First-principles data

Calculations on the etch step (*Si)2(*SiI)SiI + HF(g) → (*Si)2SiIF + *SiHI (HF breaking the Si-Si dimer bond) on I/Si(100)-(2×1) with I-Si-Si-I dimers (1.18 nm² cell) with r²SCAN+rVV10 (remark: includes the strain of a crowded layer) yield a r(Si–F) (newly formed bond, product) of 1.62 angstrom and a r(Si–H) (newly formed bond, product) of 1.53 angstrom.
With r²SCAN+rVV10, we obtain for the etch step (*O)2SiF2 + HF(g) + H2O(g) → (*O)SiF3 + *OH + H2O(g) (HF breaking the Si-O back bond, with H2O as the proton's relay; once the site has reacted with 2 HF) on adsorbate-free α-quartz SiO2(0001) terminated by siloxane bridges (1.44 nm² cell) a r(Si–F) (newly formed bond, product) of 1.56 angstrom and a r(O–H) (newly formed bond, product) of 0.97 angstrom.
With r²SCAN+rVV10, we obtain for the etch step (*Ge)2(*GeH)Si(OH) + HF(g) → (*Ge)(*GeH)SiF(OH) + *GeH (HF breaking the Si-Ge back bond) on Si0.5Ge0.5(100) fully covered by OH–Si–Ge–H dimers, with the adsorbates on alternating sides of the row (at the Si that starts bonded to O at 1.66, Ge at 2.38, Ge at 2.39 and Ge at 2.46 Å, whose 2.38 Å bond breaks, 1.22 nm² cell) (remark: one random arrangement of the alloy) a r(Si–F) (newly formed bond, product) of 1.61 angstrom and a r(Ge–H) (newly formed bond, product) of 1.54 angstrom.
Calculations on the etch step (*N)2(*NH)SiF + HF(g) + MeOH(g) → (*N)2SiF2···*NH2 + CH3OH(g) (HF adding across the Si-N back bond (to *NH), with MeOH as the proton's relay) on β-Si3N4(0001) with NH2 and NH coverages of 6.0 and 6.0 nm⁻² (1.50 nm² cell) with r²SCAN+rVV10 yield a r(Si–F) (newly formed bond, product) of 1.70 angstrom and a r(N–H) (newly formed bond, product) of 1.05 angstrom.